Computed values

## Be5STe4 (Imm2)
GW (G0W0 from r2SCAN) results
theoretical direct band gap: 2.641 eV

## lapieite (CuNiSbS3), +1% equibiaxial strain in (001), other strain components zero
HSE06 results
theoretical direct band gap: 1.473 eV

## Hg3MgS4 (Amm2), +3.6% shear strain between [001] and [010]
HSE12 results
theoretical direct band gap: 1.431 eV

## SiGe7 (P-4m2, No. 115), uniaxial ε_[001] = +3%, ε⊥ = 0
M06 results
theoretical direct band gap: 0.911 eV

## CuBC4N4 (P-43m)
GW (G0W0 from r2SCAN) results
theoretical direct band gap: 5.180 eV

## GaAl3P3As (R3m, No. 160)
LDA results
theoretical direct band gap: 1.185 eV

## CuNCO (P21/m), -0.75% biaxial strain in the (001) plane
HSE06+D3 results
theoretical direct band gap: 4.497 eV
strain energy: 0.200 meV/atom
direction-averaged in-plane stress σip (positive for tension): -0.139 GPa

## W3MoO12 (I4mm, No. 107), +1.2% uniaxial deformation along [100]
TASK results
theoretical direct band gap: 1.020 eV

## MgCdSn4O6 (Pm, No. 6), ε_biax = -2% in the (001) plane
HSE06+D3(BJ) results
theoretical direct band gap: 1.813 eV

## C10H6S2 (P-1), at 0.5 GPa
HSE12 results
theoretical direct band gap: 3.616 eV

## Cs2TiCl4IBr (I4mm, No. 107)
r2SCAN results
theoretical direct band gap: 1.627 eV

## kesterite CdCu2GeSe4, in the unit cell of MgCu2GeSe4
N12-SX results
theoretical direct band gap: 1.058 eV
median optical transition energy: 4.497 eV
experimental value: unstrained CdCu2GeSe4 (α, stannite type, I-42m): band gap 1.29 eV